First-principles data

formula  symmetry  case  functional  remark  result
4H-carborundum  P6$_{3}$mc  fluorine-on-carbon substitution (FC), at the k site of C, total magnetic moment 1 μ_B for q = +2 and 0 μ_B for q = +1  DD-r2SCAN  one charge is never the lowest (negative U); from an extrapolated curve; such barriers missed their lab check, and real ones can be far lower  classical capture barrier from the configuration-coordinate curves (hole capture at charge +1) 0.00 eV
β-Si3N4  P63/m  vanadium (V, which isn't a vacancy) on Si's site, net spin 1 μB at charge 0 and 2 μB at charge -1  hybrid DFT (HSE06)  such barriers missed their lab check, and real ones can be far lower  classical capture barrier from the configuration-coordinate curves (electron capture at charge 0) 1.70 eV; Marcus capture barrier (electron capture at charge 0) 1.62 eV; classical capture barrier from the configuration-coordinate curves (hole capture at charge -1) 1.27 eV; Marcus capture barrier (hole capture at charge -1) 1.14 eV
monoclinic HfO2  P21/c  Br on O's site, on the O site with 3 Hf neighbours at a mean 2.08 Å, net spin 1 μB at charge +2 and 0 μB at charge +1  hybrid DFT (HSE06)  it has rearranged away from the named sites; one charge is never the lowest (negative U); such barriers missed their lab check, and real ones can be far lower  classical capture barrier from the configuration-coordinate curves (electron capture at charge +2) 2.14 eV
indium gallium zinc oxide  P2/m  phosphorus-on-oxygen substitution (PO), ordered cation arrangement, at the O site with 3 In and 1 Zn nearest neighbours, mean distance 2.12 Å, net magnetization 0 μB in charge state +7 and 1 μB in charge state +6, metastable structure in charge state +7  DD-r2SCAN  it has rearranged away from the named sites; one charge is never the lowest (negative U); an unsure charge correction; one vibration describes it poorly; such barriers missed their lab check, and real ones can be far lower  classical capture barrier from the configuration-coordinate curves (hole capture at charge +6) 0.02 eV
hexagonal gallium mononitride  -  silicon-on-nitrogen substitution (SiN), net magnetization 1 μB (q = +2), 2 μB (q = +1), metastable geometry for q = +2  hybrid DFT (HSE06)  one charge is never the lowest (negative U); the same atoms are lower as another defect; the carrier changes its orbital on the way; from an extrapolated curve; such barriers missed their lab check, and real ones can be far lower  classical capture barrier from the configuration-coordinate curves (hole capture at charge +1) 0.00 eV
elemental silicon-I  -  interstitial germanium (Ge$_{i}$), spin state with total moment 0 μB for defect charge +2 and 1 μB for defect charge +1  DD-r2SCAN  one charge is never the lowest (negative U); such barriers missed their lab check, and real ones can be far lower  classical capture barrier from the configuration-coordinate curves (hole capture at charge +1) 0.16 eV
beta-Ga2O3  C2/m  Pt on Ga's site, on the Ga site with 6 O neighbours at a mean 2.00 Å, net spin 1 μB at charge 0 and 0 μB at charge -1  DD-r2SCAN  a lower electronic state was found; such barriers missed their lab check, and real ones can be far lower  classical capture barrier from the configuration-coordinate curves (electron capture at charge 0) 0.12 eV; Marcus capture barrier (electron capture at charge 0) 0.11 eV